Relaxed structures from a DFT study of interstitial Li at the Si core of the basal 30° Shockley partial in SiC (P63mc)

They can include metastable forms and reference structures, such as a clean host or a free molecule. Learned potentials proposed many of the starting structures, and made any amorphous part.

The defect in the dipole's cell (C448LiSi448, charge +1), relaxed in r2SCAN:
897
Lattice="19.1785 -20.1684 -0.681 18.2296 20.1684 0.7312 0 0 12.3107" pbc="T T T"
Si 11.867 0.265 0.047
Si 20.813 -2.202 0.134
C 15.393 -0.331 0.087
C 17.274 -17.958 0.191
Si 20.838 -17.333 0.195
C 20.889 -15.443 0.249
C 20.896 -5.355 0.243
Si 19.103 -4.731 0.23
C 19.05 -2.835 0.16
C 24.431 -2.801 0.187
Si 15.488 -2.22 0.194
Si 26.206 -2.143 0.197
C 15.556 -15.435 0.284
Si 19.117 -14.809 0.259
C 19.142 -12.914 0.29
C 24.502 -12.927 0.314
Si 15.588 -12.287 0.324
Si 20.927 -12.291 0.291
C 15.593 -10.404 0.325
C 20.933 -10.399 0.303
Si 17.37 -9.773 0.302
Si 22.715 -9.764 0.324
C 17.362 -7.88 0.285
C 22.706 -7.862 0.318
Si 15.582 -7.261 0.299
Si 20.918 -7.247 0.284
C 15.561 -5.376 0.272
Si 13.78 -4.756 0.312
Si 24.472 -4.7 0.279
C 13.74 -2.863 0.276
Si 10.249 -2.318 0.337
C 13.808 -12.903 0.363
C 10.258 -10.389 0.427
C 26.288 -10.404 0.385
Si 12.038 -9.772 0.375
C 12.033 -7.892 0.356
Si 10.253 -7.284 0.417
Si 26.285 -7.215 0.393
C 10.249 -5.414 0.422
C 26.281 -5.299 0.36
Si 28.071 -9.77 0.451
C 28.067 -7.856 0.477
Si 8.479 -4.785 0.496
Si 29.898 -4.704 0.542
C 8.486 -2.907 0.535
C 31.675 -5.352 0.596
C 29.943 -2.804 0.6
Si 8.667 0.248 0.592
C 3.22 -2.846 0.666
Si 4.999 -2.222 0.65
Si 31.76 -2.196 0.688
C 5.074 -0.328 0.748
C 31.889 -0.299 0.832
Si 3.327 0.312 0.777
Si 35.427 0.32 0.837
Si 30.159 0.341 0.898
C 3.427 2.202 0.873
Si 7.051 2.787 0.938
C 8.848 2.114 0.989
C 30.207 2.24 1.024
Si 33.748 2.846 0.959
C 7.091 4.685 0.996
Si 5.304 5.337 0.964
Si 7.113 7.859 1.04
Si 28.491 2.972 1.134
Si 10.698 5.296 1.122
Si 32.025 5.378 1.067
C 10.691 7.211 1.124
C 28.492 4.824 1.165
Si 26.714 5.429 1.233
C 26.711 7.3 1.231
Si 12.473 7.852 1.206
Si 28.49 7.91 1.171
C 12.465 9.753 1.216
Si 24.926 10.401 1.227
C 24.929 12.28 1.223
Si 12.474 12.92 1.248
C 24.994 2.255 1.303
C 12.498 4.683 1.259
C 23.182 4.752 1.322
Si 16.076 5.349 1.328
Si 21.401 5.374 1.342
C 16.053 7.245 1.284
C 21.385 7.264 1.309
Si 17.828 7.875 1.304
Si 23.153 7.899 1.283
C 17.819 9.764 1.292
C 23.15 9.776 1.266
Si 14.249 10.388 1.262
Si 19.597 10.398 1.292
C 14.254 12.289 1.282
C 19.604 12.291 1.3
Si 17.829 12.913 1.308
Si 23.159 12.909 1.27
C 17.854 14.803 1.339
C 23.174 14.791 1.301
Si 16.083 15.436 1.338
Si 21.411 15.43 1.337
Si 25.067 0.358 1.435
C 14.34 2.189 1.423
C 19.706 2.214 1.429
Si 12.523 2.785 1.354
Si 17.915 2.837 1.428
Si 23.213 2.868 1.367
C 17.866 4.725 1.359
C 16.134 17.332 1.4
Si 17.926 17.962 1.417
C 23.343 -0.298 1.531
Si 19.797 0.319 1.533
C 18.005 19.858 1.495
C 18.054 -0.323 1.574
Si 14.449 0.298 1.601
C 19.934 -17.96 1.72
Si 18.172 -17.329 1.738
C 16.391 -2.848 1.733
C 21.728 -2.824 1.697
Si 18.145 -2.212 1.686
Si 23.498 -2.187 1.69
C 12.662 -0.352 1.695
C 18.218 -15.44 1.793
Si 16.451 -14.805 1.823
Si 21.795 -14.816 1.797
C 21.82 -12.917 1.828
Si 18.254 -12.29 1.834
C 18.26 -10.403 1.84
Si 20.039 -9.77 1.838
C 14.695 -7.881 1.847
C 20.03 -7.874 1.824
Si 18.247 -7.255 1.817
C 18.224 -5.366 1.781
C 23.581 -5.335 1.821
Si 16.439 -4.741 1.793
Si 21.78 -4.722 1.776
C 27.207 -2.717 1.819
Si 12.827 -2.235 1.808
C 16.473 -12.913 1.854
Si 12.929 -12.271 1.913
Si 23.608 -12.295 1.851
C 12.929 -10.397 1.906
C 23.61 -10.397 1.869
Si 14.704 -9.77 1.867
Si 25.394 -9.762 1.914
C 25.388 -7.848 1.921
Si 12.914 -7.265 1.883
Si 23.597 -7.233 1.862
C 12.894 -5.38 1.867
Si 11.113 -4.758 1.944
Si 27.192 -4.659 1.904
Si 9.365 -9.772 1.974
C 9.362 -7.899 1.962
Si 7.589 -7.275 2.022
Si 28.967 -7.227 2.034
C 7.598 -5.401 2.045
C 11.066 -2.833 1.951
C 28.976 -5.317 2.051
Si 5.838 -4.75 2.105
Si 7.665 -2.259 2.117
Si 29.059 -2.171 2.14
Si 32.584 -4.725 2.159
C 5.876 -2.857 2.163
C 32.634 -2.826 2.227
Si 2.35 -2.209 2.216
C 7.827 -0.368 2.195
Si 34.436 -2.203 2.266
C 2.421 -0.315 2.293
Si 0.671 0.318 2.316
Si 6.026 0.287 2.277
Si 27.666 0.515 2.256
C 29.291 -0.3 2.443
C 34.524 -0.307 2.365
Si 32.769 0.328 2.4
C 6.126 2.174 2.445
Si 4.346 2.819 2.429
C 32.853 2.218 2.493
C 4.396 4.713 2.487
Si 9.781 2.727 2.619
Si 31.11 2.865 2.559
C 9.792 4.645 2.625
C 31.129 4.751 2.612
Si 8.002 5.309 2.559
C 8.009 7.221 2.585
C 27.626 2.357 2.71
Si 29.381 5.43 2.686
C 29.379 7.3 2.702
Si 9.793 7.848 2.653
C 9.788 9.755 2.68
Si 11.57 10.39 2.745
Si 25.831 2.952 2.784
C 25.829 4.802 2.796
Si 13.395 5.328 2.8
Si 24.048 5.404 2.843
C 13.376 7.23 2.76
C 24.044 7.283 2.821
Si 15.154 7.865 2.811
Si 20.493 7.884 2.846
Si 25.818 7.907 2.776
C 15.145 9.758 2.807
C 20.487 9.769 2.83
C 25.816 9.777 2.758
Si 16.926 10.393 2.829
Si 22.262 10.403 2.809
C 11.57 12.3 2.772
C 16.933 12.29 2.842
C 22.268 12.289 2.811
Si 15.154 12.913 2.83
Si 20.496 12.914 2.839
C 11.607 2.135 2.896
C 22.359 2.226 2.931
C 15.192 4.712 2.868
C 20.529 4.734 2.894
Si 18.744 5.36 2.89
C 18.722 7.254 2.85
C 15.179 14.806 2.862
C 20.517 14.8 2.87
Si 18.751 15.434 2.888
C 18.796 17.328 2.945
C 26.064 -0.231 3.008
Si 22.422 0.331 3.037
C 17.037 2.205 2.976
Si 15.237 2.823 2.95
Si 20.572 2.847 2.954
C 15.402 -0.335 3.132
C 20.687 -0.316 3.091
Si 17.145 0.309 3.089
C 19.045 -2.837 3.24
Si 20.806 -2.205 3.213
C 17.274 -17.958 3.268
Si 20.839 -17.334 3.271
C 20.89 -15.443 3.326
Si 19.117 -14.809 3.337
C 15.562 -5.377 3.346
C 20.893 -5.358 3.321
Si 19.101 -4.733 3.309
C 13.741 -2.868 3.333
C 24.449 -2.785 3.265
Si 15.489 -2.223 3.259
Si 26.241 -2.125 3.289
Si 11.791 0.254 3.296
C 15.556 -15.435 3.362
C 13.808 -12.903 3.441
C 19.142 -12.914 3.368
C 24.5 -12.924 3.392
Si 15.589 -12.287 3.4
Si 20.927 -12.291 3.369
C 15.593 -10.404 3.4
C 20.933 -10.399 3.38
Si 17.371 -9.773 3.379
Si 22.714 -9.766 3.401
C 12.033 -7.893 3.434
C 17.362 -7.88 3.361
C 22.705 -7.864 3.396
Si 15.583 -7.261 3.376
Si 20.917 -7.249 3.362
C 26.283 -5.299 3.435
Si 13.782 -4.758 3.384
Si 24.479 -4.695 3.356
C 10.257 -10.389 3.505
C 26.289 -10.404 3.462
Si 12.038 -9.772 3.452
Si 28.072 -9.77 3.528
Si 10.253 -7.286 3.486
Si 26.286 -7.215 3.469
C 10.248 -5.416 3.492
C 28.067 -7.856 3.554
Si 8.476 -4.79 3.584
Si 29.896 -4.704 3.626
C 8.474 -2.918 3.646
Si 10.228 -2.317 3.598
C 31.673 -5.351 3.675
C 3.221 -2.845 3.737
C 29.937 -2.804 3.694
Si 5.001 -2.222 3.719
Si 31.753 -2.19 3.774
C 5.084 -0.327 3.792
Si 3.331 0.311 3.834
Si 8.594 0.262 3.841
C 31.861 -0.293 3.933
Si 35.428 0.32 3.915
C 3.429 2.201 3.948
Si 30.108 0.352 4.004
Si 7.037 2.802 4.023
Si 33.748 2.847 4.037
Si 5.301 5.342 4.043
C 8.813 2.138 4.086
C 30.226 2.243 4.107
C 7.083 4.695 4.075
Si 32.025 5.378 4.146
Si 7.112 7.859 4.118
C 10.218 -0.507 4.16
Li 26.878 1.376 4.225
Si 28.538 2.978 4.226
C 28.492 4.821 4.244
Si 10.7 5.296 4.196
C 10.691 7.211 4.2
C 12.504 4.688 4.33
Si 26.712 5.423 4.32
C 26.711 7.295 4.309
Si 12.473 7.851 4.283
Si 28.49 7.911 4.25
C 12.466 9.753 4.294
C 23.151 9.776 4.343
Si 14.249 10.388 4.339
Si 24.927 10.401 4.305
C 24.93 12.281 4.3
Si 12.473 12.92 4.326
Si 23.159 12.909 4.345
C 25.01 2.236 4.391
Si 12.536 2.795 4.426
Si 23.222 2.862 4.447
C 17.865 4.723 4.437
C 23.187 4.747 4.399
Si 16.075 5.347 4.406
Si 21.403 5.371 4.42
C 16.053 7.244 4.362
C 21.386 7.262 4.387
Si 17.828 7.875 4.382
Si 23.153 7.899 4.362
C 17.819 9.764 4.37
Si 19.597 10.398 4.37
C 14.254 12.29 4.359
C 19.604 12.291 4.377
Si 17.829 12.913 4.386
C 17.854 14.803 4.417
C 23.175 14.791 4.373
Si 16.084 15.436 4.416
Si 21.411 15.431 4.412
Si 25.007 0.301 4.519
C 14.357 2.19 4.495
C 19.704 2.213 4.508
Si 17.912 2.834 4.506
C 16.135 17.332 4.477
Si 17.926 17.962 4.494
C 23.305 -0.319 4.592
Si 19.788 0.318 4.616
C 18.006 19.858 4.574
C 18.037 -0.322 4.656
Si 14.535 0.297 4.663
C 19.936 -17.961 4.797
Si 18.173 -17.33 4.816
C 16.38 -2.844 4.812
C 21.721 -2.832 4.772
Si 18.138 -2.212 4.765
Si 23.487 -2.205 4.766
C 12.846 -0.367 4.751
C 18.218 -15.44 4.871
Si 16.451 -14.805 4.901
Si 21.792 -14.812 4.875
C 16.472 -12.912 4.932
C 21.818 -12.914 4.906
Si 18.254 -12.29 4.912
Si 23.607 -12.295 4.929
C 18.26 -10.402 4.917
C 23.611 -10.397 4.947
Si 14.709 -9.776 4.944
Si 20.039 -9.77 4.916
C 14.706 -7.894 4.925
C 20.029 -7.874 4.903
Si 18.245 -7.255 4.895
Si 23.597 -7.234 4.937
C 12.927 -5.419 4.945
C 18.22 -5.366 4.859
C 23.581 -5.336 4.894
Si 16.434 -4.739 4.872
Si 21.777 -4.727 4.853
C 27.198 -2.731 4.902
Si 12.872 -2.261 4.882
Si 12.929 -12.27 4.991
C 12.93 -10.396 4.984
Si 25.394 -9.762 4.992
C 9.365 -7.891 5.04
C 25.388 -7.848 4.998
Si 12.93 -7.286 4.961
Si 11.153 -4.837 5.018
Si 27.189 -4.664 4.983
C 11.167 -3.009 5.02
Si 9.366 -9.769 5.053
Si 7.588 -7.277 5.101
Si 28.966 -7.229 5.112
C 7.59 -5.406 5.125
C 28.974 -5.322 5.13
Si 5.829 -4.756 5.183
Si 32.586 -4.726 5.236
C 5.844 -2.87 5.243
Si 7.602 -2.251 5.199
Si 29.026 -2.156 5.225
C 32.639 -2.829 5.302
Si 2.357 -2.21 5.293
Si 34.438 -2.203 5.342
C 7.615 -0.358 5.295
C 2.44 -0.314 5.369
C 34.531 -0.308 5.439
Si 0.679 0.317 5.393
Si 5.93 0.303 5.368
C 29.161 -0.263 5.52
Si 32.782 0.329 5.47
C 6.102 2.188 5.525
Si 4.335 2.831 5.51
C 32.857 2.219 5.574
Si 31.114 2.867 5.645
C 4.389 4.72 5.565
Si 8.003 5.309 5.636
Si 9.8 2.74 5.687
C 9.797 4.652 5.702
C 31.131 4.753 5.691
C 8.009 7.222 5.663
Si 9.794 7.847 5.73
C 27.601 2.357 5.781
Si 29.382 5.431 5.77
C 13.375 7.228 5.839
C 29.38 7.3 5.779
C 9.788 9.755 5.757
C 25.817 9.779 5.836
Si 11.57 10.39 5.823
C 11.57 12.299 5.85
C 10.244 -0.516 5.899
Si 25.828 2.939 5.926
C 15.19 4.712 5.948
C 25.824 4.796 5.877
Si 13.393 5.325 5.88
Si 24.049 5.403 5.924
C 18.723 7.253 5.928
C 24.044 7.283 5.898
Si 15.154 7.864 5.889
Si 20.494 7.884 5.924
Si 25.818 7.908 5.855
C 15.144 9.757 5.884
C 20.487 9.769 5.907
Si 16.926 10.392 5.906
Si 22.262 10.403 5.887
C 16.933 12.289 5.92
C 22.269 12.291 5.888
Si 15.154 12.913 5.908
Si 20.497 12.915 5.917
C 15.18 14.805 5.939
C 20.519 14.801 5.947
C 11.638 2.154 5.956
C 22.363 2.224 6.007
Si 15.234 2.822 6.031
Si 20.575 2.846 6.03
C 20.53 4.733 5.971
Si 18.745 5.36 5.967
Si 18.752 15.435 5.965
C 18.8 17.33 6.023
C 25.94 -0.282 6.051
Si 22.434 0.33 6.13
C 17.035 2.205 6.058
C 15.393 -0.331 6.243
C 20.695 -0.316 6.171
Si 11.868 0.265 6.202
Si 17.141 0.31 6.188
Si 27.611 0.516 6.234
C 17.275 -17.958 6.347
C 19.047 -2.837 6.316
C 24.427 -2.803 6.343
Si 15.489 -2.22 6.35
Si 20.808 -2.206 6.292
Si 20.838 -17.333 6.35
C 15.556 -15.435 6.44
C 20.889 -15.443 6.404
Si 19.117 -14.809 6.415
C 19.142 -12.914 6.446
Si 20.927 -12.291 6.447
C 17.362 -7.88 6.44
Si 20.917 -7.248 6.44
C 15.561 -5.376 6.428
C 20.894 -5.357 6.4
Si 19.101 -4.733 6.386
Si 24.471 -4.704 6.436
C 13.741 -2.863 6.432
Si 26.205 -2.15 6.359
C 13.808 -12.903 6.519
C 24.502 -12.927 6.469
Si 15.588 -12.287 6.48
C 15.593 -10.404 6.48
C 20.933 -10.399 6.458
C 26.288 -10.404 6.54
Si 12.038 -9.773 6.531
Si 17.37 -9.773 6.458
Si 22.714 -9.765 6.479
C 12.033 -7.893 6.512
C 22.706 -7.862 6.473
Si 15.582 -7.261 6.454
Si 26.285 -7.216 6.548
C 26.28 -5.3 6.515
Si 13.781 -4.756 6.467
Si 10.249 -2.318 6.493
C 10.258 -10.39 6.583
Si 28.071 -9.771 6.606
C 28.067 -7.856 6.632
Si 10.253 -7.284 6.573
C 10.249 -5.414 6.577
Si 8.479 -4.785 6.651
Si 29.898 -4.703 6.699
C 8.486 -2.907 6.691
Si 8.667 0.247 6.747
C 31.674 -5.351 6.752
C 3.22 -2.846 6.821
C 29.942 -2.802 6.759
Si 4.999 -2.222 6.806
Si 31.759 -2.196 6.845
C 5.074 -0.328 6.904
Si 3.327 0.312 6.932
C 31.888 -0.299 6.992
Si 35.427 0.32 6.992
C 3.427 2.202 7.028
Si 30.161 0.344 7.071
C 8.848 2.114 7.145
Si 7.051 2.787 7.093
Si 33.749 2.846 7.117
Si 5.304 5.337 7.12
C 30.209 2.242 7.18
C 7.091 4.685 7.151
Si 32.025 5.377 7.225
Si 7.112 7.859 7.196
Si 28.492 2.972 7.303
C 28.492 4.824 7.316
Si 10.698 5.296 7.277
C 10.691 7.211 7.279
Si 28.489 7.909 7.329
C 12.498 4.683 7.414
Si 26.713 5.424 7.399
C 16.053 7.245 7.439
C 26.71 7.297 7.386
Si 12.473 7.851 7.361
Si 23.153 7.898 7.44
C 12.465 9.753 7.371
C 17.819 9.764 7.447
C 23.15 9.775 7.421
Si 14.249 10.388 7.417
Si 19.597 10.398 7.447
Si 24.926 10.4 7.383
C 14.254 12.29 7.437
C 24.929 12.28 7.378
Si 12.474 12.92 7.403
Si 23.159 12.909 7.425
C 24.997 2.251 7.479
Si 12.523 2.785 7.51
Si 23.217 2.866 7.531
C 17.866 4.725 7.514
C 23.183 4.751 7.478
Si 16.076 5.349 7.483
Si 21.402 5.373 7.499
C 21.385 7.263 7.465
Si 17.828 7.875 7.46
C 19.604 12.291 7.455
Si 17.829 12.913 7.463
C 17.854 14.803 7.494
C 23.174 14.791 7.456
Si 16.083 15.436 7.494
Si 21.411 15.43 7.492
Si 25.065 0.351 7.605
C 14.341 2.189 7.578
C 19.706 2.214 7.584
Si 17.915 2.836 7.583
C 16.134 17.332 7.555
Si 17.926 17.962 7.572
C 18.006 19.858 7.65
C 18.054 -0.324 7.732
C 23.338 -0.3 7.686
Si 19.797 0.318 7.694
Si 18.145 -2.212 7.843
Si 23.495 -2.188 7.849
C 12.662 -0.352 7.85
Si 14.45 0.298 7.756
C 19.934 -17.96 7.875
Si 18.172 -17.329 7.894
C 18.218 -15.44 7.948
C 18.224 -5.367 7.937
Si 16.439 -4.741 7.949
Si 21.779 -4.723 7.932
C 16.391 -2.848 7.889
C 21.726 -2.825 7.852
Si 16.451 -14.805 7.979
Si 21.795 -14.816 7.952
C 16.473 -12.913 8.01
C 21.82 -12.917 7.984
Si 18.254 -12.29 7.99
Si 23.608 -12.295 8.006
C 18.26 -10.403 7.995
C 23.61 -10.397 8.024
Si 14.704 -9.771 8.022
Si 20.039 -9.77 7.994
C 14.694 -7.881 8.002
C 20.03 -7.874 7.981
Si 12.913 -7.266 8.039
Si 18.247 -7.255 7.973
Si 23.597 -7.234 8.017
C 12.894 -5.38 8.023
C 23.58 -5.336 7.976
C 27.206 -2.72 7.974
Si 12.827 -2.235 7.963
Si 12.927 -12.273 8.069
C 12.928 -10.398 8.062
Si 9.365 -9.773 8.13
Si 25.394 -9.762 8.069
C 9.362 -7.899 8.117
C 25.388 -7.849 8.076
Si 11.113 -4.758 8.099
Si 27.192 -4.66 8.06
C 11.066 -2.833 8.106
Si 7.589 -7.275 8.177
Si 28.967 -7.228 8.189
C 7.598 -5.401 8.2
C 28.976 -5.319 8.206
Si 5.838 -4.75 8.26
Si 32.584 -4.726 8.315
C 5.876 -2.857 8.319
Si 7.665 -2.259 8.272
Si 29.056 -2.165 8.3
C 32.635 -2.827 8.382
Si 2.35 -2.209 8.371
Si 34.437 -2.203 8.421
C 7.827 -0.368 8.351
C 2.422 -0.315 8.448
Si 6.026 0.287 8.432
C 34.527 -0.307 8.52
Si 0.671 0.318 8.471
C 29.281 -0.293 8.613
Si 32.773 0.328 8.557
Si 27.638 0.544 8.553
C 6.126 2.174 8.6
Si 4.346 2.819 8.585
C 4.396 4.713 8.643
C 32.85 2.219 8.65
Si 31.103 2.864 8.723
Si 8.002 5.308 8.715
C 8.009 7.221 8.74
Si 9.781 2.727 8.775
C 9.792 4.645 8.781
C 31.128 4.751 8.769
Si 29.376 5.421 8.849
Si 9.793 7.848 8.808
C 9.788 9.755 8.835
C 27.622 2.369 8.863
C 13.376 7.23 8.916
C 29.378 7.295 8.858
Si 25.818 7.906 8.932
C 25.816 9.777 8.914
Si 11.57 10.39 8.901
C 11.57 12.299 8.927
Si 25.851 2.921 8.986
C 15.192 4.713 9.023
C 20.527 4.735 9.049
C 25.829 4.791 8.953
Si 13.395 5.328 8.955
Si 18.744 5.361 9.046
Si 24.053 5.399 9.001
C 18.722 7.254 9.006
C 24.044 7.281 8.976
Si 15.154 7.865 8.966
Si 20.493 7.884 9.001
C 15.145 9.758 8.962
C 20.487 9.769 8.985
Si 16.926 10.393 8.984
Si 22.262 10.403 8.965
C 16.933 12.29 8.997
C 22.268 12.289 8.966
Si 15.154 12.913 8.986
Si 20.496 12.914 8.994
C 15.18 14.806 9.017
C 20.518 14.8 9.025
Si 18.751 15.434 9.043
C 11.607 2.135 9.052
C 17.037 2.205 9.131
C 22.354 2.228 9.087
Si 15.238 2.823 9.106
Si 20.572 2.847 9.109
C 18.797 17.328 9.1
C 26.05 -0.251 9.157
Si 17.145 0.309 9.245
Si 22.437 0.333 9.206
C 15.402 -0.335 9.288
C 20.695 -0.314 9.25
C 17.274 -17.957 9.424
Si 20.84 -17.334 9.426
C 19.048 -2.836 9.396
C 24.446 -2.789 9.419
Si 15.489 -2.223 9.415
Si 20.81 -2.203 9.371
Si 26.233 -2.127 9.441
C 15.556 -15.434 9.517
C 20.89 -15.443 9.481
Si 19.117 -14.809 9.492
C 19.142 -12.914 9.523
C 24.5 -12.924 9.547
Si 20.927 -12.291 9.524
C 20.933 -10.399 9.536
Si 17.37 -9.773 9.535
C 17.362 -7.88 9.516
Si 15.583 -7.262 9.532
Si 20.917 -7.247 9.518
C 15.562 -5.377 9.502
C 20.894 -5.355 9.478
Si 13.782 -4.758 9.54
Si 19.102 -4.731 9.465
Si 24.478 -4.695 9.512
C 13.741 -2.868 9.489
Si 11.79 0.254 9.451
C 13.808 -12.903 9.596
Si 15.588 -12.287 9.556
C 15.593 -10.404 9.555
C 26.288 -10.404 9.618
Si 12.038 -9.773 9.607
Si 22.714 -9.766 9.557
C 12.033 -7.893 9.589
C 22.705 -7.864 9.552
Si 10.253 -7.286 9.641
Si 26.286 -7.215 9.624
C 10.248 -5.416 9.647
C 26.283 -5.3 9.591
C 10.258 -10.39 9.66
Si 28.071 -9.771 9.684
C 28.067 -7.856 9.709
Si 8.476 -4.79 9.74
C 31.674 -5.352 9.83
Si 29.896 -4.705 9.781
C 8.474 -2.918 9.801
C 29.939 -2.806 9.848
Si 10.228 -2.317 9.753
C 3.221 -2.845 9.892
Si 5 -2.222 9.875
Si 31.755 -2.191 9.929
C 5.084 -0.327 9.947
Si 3.331 0.311 9.989
Si 8.594 0.262 9.996
C 31.869 -0.295 10.087
Si 35.43 0.32 10.07
C 3.43 2.201 10.103
Si 30.12 0.351 10.158
C 8.813 2.138 10.241
Si 7.037 2.802 10.178
Si 33.747 2.847 10.193
C 7.083 4.695 10.231
Si 5.301 5.342 10.198
C 10.218 -0.507 10.315
C 30.21 2.24 10.263
Si 32.024 5.377 10.301
Si 7.112 7.859 10.274
Si 28.484 2.935 10.383
C 28.489 4.805 10.399
Si 10.7 5.296 10.352
C 10.691 7.211 10.355
Si 12.473 7.851 10.438
Si 28.489 7.909 10.405
C 12.466 9.752 10.449
C 24.996 2.26 10.544
C 12.504 4.688 10.485
Si 26.714 5.42 10.472
C 16.052 7.244 10.517
C 21.385 7.264 10.542
C 26.711 7.295 10.464
Si 17.827 7.875 10.537
Si 23.153 7.898 10.516
C 17.819 9.764 10.525
C 23.15 9.776 10.498
Si 14.25 10.388 10.495
Si 19.597 10.398 10.525
Si 24.926 10.401 10.46
C 14.254 12.289 10.515
C 19.604 12.291 10.533
C 24.93 12.281 10.455
Si 12.474 12.92 10.481
Si 17.829 12.913 10.541
Si 23.159 12.909 10.5
C 23.175 14.791 10.529
Si 12.536 2.795 10.581
Si 23.219 2.868 10.602
C 17.864 4.724 10.592
C 23.182 4.753 10.554
Si 16.075 5.348 10.561
Si 21.402 5.374 10.575
C 17.854 14.803 10.573
Si 16.084 15.436 10.571
Si 21.411 15.431 10.567
C 16.135 17.332 10.632
Si 17.926 17.962 10.65
C 23.357 -0.291 10.745
Si 25.099 0.368 10.657
C 14.357 2.19 10.65
C 19.702 2.214 10.663
Si 17.912 2.835 10.661
C 18.007 19.858 10.729
C 18.039 -0.322 10.812
Si 14.534 0.297 10.818
Si 19.792 0.318 10.771
C 21.732 -2.822 10.927
Si 18.14 -2.211 10.921
Si 23.501 -2.179 10.919
C 12.846 -0.367 10.906
C 19.937 -17.961 10.952
Si 18.173 -17.33 10.971
C 18.218 -15.44 11.026
Si 21.792 -14.812 11.031
C 18.221 -5.365 11.015
Si 16.434 -4.739 11.027
Si 21.782 -4.72 11.008
C 16.381 -2.844 10.967
Si 12.872 -2.261 11.037
Si 16.451 -14.805 11.056
C 16.472 -12.912 11.087
C 21.818 -12.914 11.062
Si 12.927 -12.272 11.145
Si 18.254 -12.29 11.067
Si 23.607 -12.295 11.084
C 12.929 -10.397 11.139
C 18.26 -10.402 11.073
C 23.611 -10.397 11.103
Si 14.709 -9.777 11.1
Si 20.039 -9.769 11.072
Si 25.394 -9.762 11.147
C 14.705 -7.894 11.08
C 20.029 -7.873 11.058
Si 12.93 -7.286 11.116
Si 18.245 -7.254 11.05
Si 23.597 -7.233 11.093
C 12.927 -5.419 11.1
C 23.582 -5.336 11.05
Si 27.19 -4.663 11.138
C 27.198 -2.732 11.054
Si 9.366 -9.768 11.208
C 9.365 -7.891 11.196
C 25.389 -7.848 11.153
Si 11.153 -4.837 11.173
C 11.167 -3.009 11.176
Si 7.588 -7.277 11.256
Si 28.966 -7.229 11.267
C 7.59 -5.406 11.281
C 28.974 -5.323 11.284
Si 5.829 -4.756 11.339
Si 32.586 -4.727 11.391
C 5.844 -2.87 11.398
Si 7.602 -2.251 11.354
Si 2.357 -2.21 11.448
Si 29.027 -2.156 11.375
C 32.64 -2.83 11.457
Si 34.439 -2.203 11.497
C 7.615 -0.358 11.451
C 2.44 -0.314 11.525
Si 0.679 0.316 11.548
Si 5.93 0.303 11.524
C 34.534 -0.308 11.594
Si 32.785 0.33 11.624
C 29.169 -0.265 11.66
C 6.102 2.188 11.68
C 32.853 2.22 11.727
Si 4.335 2.831 11.665
C 4.389 4.72 11.721
Si 9.8 2.74 11.842
Si 31.106 2.866 11.792
C 31.13 4.752 11.846
Si 8.003 5.309 11.791
C 8.009 7.222 11.818
C 27.593 2.374 11.931
C 9.797 4.652 11.858
Si 29.377 5.423 11.917
C 29.379 7.296 11.933
Si 9.794 7.847 11.886
C 9.788 9.754 11.913
Si 25.837 2.934 12.044
C 25.823 4.799 12.031
Si 13.393 5.325 12.036
C 13.375 7.228 11.994
Si 15.154 7.864 12.044
Si 25.818 7.908 12.008
C 15.144 9.757 12.04
C 25.817 9.78 11.991
Si 11.57 10.39 11.978
Si 22.262 10.403 12.042
C 11.57 12.299 12.005
C 22.269 12.291 12.044
C 10.244 -0.516 12.055
C 11.638 2.154 12.111
C 15.19 4.712 12.104
C 20.528 4.734 12.126
Si 18.744 5.361 12.122
Si 24.05 5.404 12.076
C 18.722 7.254 12.083
C 24.043 7.284 12.054
Si 20.493 7.885 12.079
C 20.487 9.769 12.063
Si 16.926 10.392 12.062
C 16.933 12.289 12.075
Si 15.155 12.912 12.063
Si 20.497 12.915 12.072
C 15.181 14.805 12.095
C 20.519 14.801 12.103
Si 18.752 15.435 12.121
C 25.945 -0.284 12.202
Si 27.593 0.549 12.248
C 17.035 2.205 12.213
C 22.357 2.228 12.161
Si 15.234 2.822 12.186
Si 20.573 2.847 12.184
C 18.8 17.33 12.178
C 20.705 -0.313 12.323
Si 17.14 0.31 12.342
Si 22.45 0.334 12.269
